Computed values

With r2SCAN+rVV10, we obtain for oxygen-modified NiSi(010) (initially bare, 14.2 adsorbed O/nm², Pnma indexing with b as the smallest lattice constant) (A = 1.13 nm² per surface cell) (remark: a rebuilt layer, which a real surface needn't reach; from a provisional projection; the starting surface has a lower form) a pre-modification mean ICOHP of the back bonds to Ni that survive, at surface Si that becomes bonded to 3 added O of -2.17 eV and a post-modification mean ICOHP of surviving back bonds to Ni at surface Si bonded to 3 added O of -1.61 eV.